At the r2SCAN meta-GGA level, B4Ta2Ti (Immm) shows a DOS near EF (about ±0.2 eV) of 0.174 states/eV per atom.